r2SCAN meta-GGA gives a neutral V(S) center (site 2 of 8) in ordered Cd₀.₇₅Zn₀.₂₅S (No. 156) (48-atom cell, from the pure elements) a formation energy of 2.84 eV.
r2SCAN meta-GGA predicts that a neutral V(Ru) center (site 1 of 2) in Ru-Pt-Ag-Al compound Ru₂Pt₅AgAl₇ (No. 8) (45-atom cell, from the pure elements) has a formation energy of 1.19 eV.
MACE-MPA-0 (machine-learned potential) predicts that a neutral V(Pt) center in W-Ir-Pt compound W₂Ir₅Pt (No. 38) (32-atom cell, from the pure elements) has a formation energy of 2.34 eV.
r2SCAN+SOC predicts that a neutral Agᵢ center in La-Y-Ag-Zn compound LaYAgZn (No. 99) (32-atom cell, from the pure elements) (remark: doubtful: it includes the strain energy of another functional's geometry) has a formation energy of 1.32 eV.
r2SCAN+D3(BJ) predicts that a neutral Ga vacancy (site 4 of 4) in InGa2AlSe4 (P3m1) (48-atom cell, from the pure elements) has a formation energy of 2.66 eV.
HSE06 hybrid DFT gives a neutral V(Ti) center in HfTi₂C (hafnium titanium carbide) (No. 65) (36-atom cell, from the pure elements) (remark: doubtful: it includes the strain energy of another functional's geometry) a formation energy of 4.33 eV.
PET-OMat-S (machine-learned potential) predicts that a neutral V(Se) center (site 2 of 5) in CdZn₅SSe₅ (No. 156) (36-atom cell, from the pure elements) has a formation energy of 3.51 eV.
DFT-LDA predicts that a neutral Bi vacancy in Pt2BiSe3 (R-3m) (48-atom cell, from the pure elements) (remark: doubtful: it includes the strain energy of another functional's geometry) has a formation energy of 0.45 eV.
MACE-MPA-0 (machine-learned potential) gives a neutral Mo(Te) center (site 3 of 3) in ordered MoS₀.₅Te₁.₅ (No. 187) (36-atom cell, from the pure elements) (remark: doubtful: it includes the strain energy of another functional's geometry) a formation energy of 3.10 eV.
BEEF-vdW predicts that a neutral V(Sb) center in RaCdSbF (No. 129) (32-atom cell, from the pure elements) (remark: doubtful: it includes the strain energy of another functional's geometry) has a formation energy of 1.20 eV.
vdW-DF2 gives a neutral In(Ti) center (6-fold site) in Ti₃InN₂ (titanium indium nitride) (No. 194) (48-atom cell, from the pure elements) (remark: doubtful: it includes the strain energy of another functional's geometry) a formation energy of 7.43 eV.
DFT (PBEsol) gives a neutral Cᵢ center in Sc₈C₃O (No. 166) (48-atom cell, from the pure elements) a formation energy of -1.44 eV.
HSE06 hybrid DFT predicts that a neutral K vacancy (site 2 of 2) in K2NaInBr4 (P2/m) (32-atom cell, from the pure elements) (remark: doubtful: it includes the strain energy of another functional's geometry) has a formation energy of 3.64 eV.
DFT (PBEsol) predicts that a neutral As(Ga) center (site 4 of 4) in ordered In₀.₂Ga₀.₈P₀.₈As₀.₂ (No. 160) (30-atom cell, from the pure elements) has a formation energy of 2.23 eV.
PET-MAD-S 1.6 (machine-learned potential) predicts that a neutral V(La) center (3-fold site) in La₅Ir₂Sb (lanthanum iridium antimonide) (No. 69) (32-atom cell, from the pure elements) has a formation energy of 1.55 eV.
r2SCAN-L gives a neutral Au vacancy in Sr2Ca2Au (C2/m) (30-atom cell, from the pure elements) (remark: doubtful: it includes the strain energy of another functional's geometry) a formation energy of 1.88 eV.
r2SCAN meta-GGA gives a neutral Si(Sn) center in ordered Sn₀.₁Ge₀.₂Si₀.₇ (No. 44) (50-atom cell, from the pure elements) a formation energy of -0.44 eV.
HSE06+D3(BJ) gives a neutral V(Pd) center in PdF₅ (palladium fluoride) (No. 15) (36-atom cell, Pd-rich) (remark: doubtful: it includes the strain energy of another functional's geometry) a formation energy of 5.76 eV.
MS-PBEl predicts that a neutral Br-on-Cl antisite in CsAgBr2Cl (I4/mmm) (30-atom cell, from the pure elements) (remark: doubtful: it includes the strain energy of another functional's geometry) has a formation energy of 0.33 eV.
r2SCAN+SOC gives a neutral La(Ag) center in La-Ag-Zn compound LaAg₃Zn₂ (No. 191) (36-atom cell, from the pure elements) (remark: doubtful: it includes the strain energy of another functional's geometry) a formation energy of 0.82 eV.
DFT (PBEsol) predicts that a neutral V(Pt) center in HfPt₂O₆ (hafnium platinum oxide) (No. 162) (27-atom cell, from the pure elements) has a formation energy of 3.98 eV.
DFT-LDA predicts that a neutral V(Bi) center in Y₅Bi₄S (yttrium bismuth sulfide) (No. 87) (30-atom cell, from the pure elements) (remark: doubtful: it includes the strain energy of another functional's geometry) has a formation energy of 3.43 eV.
HSE06 hybrid DFT predicts that a neutral V(As) center (site 2 of 4) in In₆NPAs₄ (No. 5) (36-atom cell, from the pure elements) (remark: doubtful: it includes the strain energy of another functional's geometry) has a formation energy of 2.76 eV.
HSE06 hybrid DFT predicts that a neutral V(S) center (8-fold site) in Cu₄TlS₃ (copper thallium sulfide) (No. 123) (32-atom cell, from the pure elements) (remark: doubtful: it includes the strain energy of another functional's geometry) has a formation energy of 2.08 eV.
r2SCAN meta-GGA predicts that a neutral Cs(K) center in Cs₂K₂HgAs₂ (cesium potassium mercury arsenide) (No. 166) (28-atom cell, from the pure elements) has a formation energy of 0.00 eV.
r2SCAN+D3(BJ) predicts that a neutral V(Hf) center in Hf₂NbTe₂ (hafnium niobium telluride) (No. 139) (25-atom cell, from the pure elements) has a formation energy of 3.12 eV.
r2SCAN+SOC gives a neutral Y vacancy (14-fold site) in Y4Ag2InGa (R-3m) (32-atom cell, from the pure elements) (remark: doubtful: it includes the strain energy of another functional's geometry) a formation energy of 1.94 eV.
r2SCAN+D3(BJ) gives a neutral Ge(C) center (site 1 of 3) in GeSi₂C₃ (No. 8) (54-atom cell, from the pure elements) (remark: doubtful: the cell isn't fully relaxed) a formation energy of 1.89 eV.
HSE06 hybrid DFT gives a neutral Hᵢ center in vanadium monosulfide (No. 187) (36-atom cell, S-rich) (remark: doubtful: it includes the strain energy of another functional's geometry) a formation energy of 0.50 eV.
r2SCAN+D3(BJ)-ATM+SOC gives a neutral Ga-on-Zr antisite (next to 3 Bi, 2 Ga and 10 Zr) in Zr10Ga3Bi3 (P-62m) (32-atom cell, from the pure elements) (remark: doubtful: it includes the strain energy of another functional's geometry) a formation energy of 0.68 eV.
PET-MAD-S 1.6 (machine-learned potential) predicts that a neutral Cᵢ center in Hf₅Al₂N₃ (hafnium aluminum nitride) (No. 166) (40-atom cell, from the pure elements) has a formation energy of 0.70 eV.
HSE06 hybrid DFT predicts that a neutral O vacancy (site 2 of 4) in SrSnO3 (C2221) (40-atom cell, from the pure elements) has a formation energy of 4.09 eV.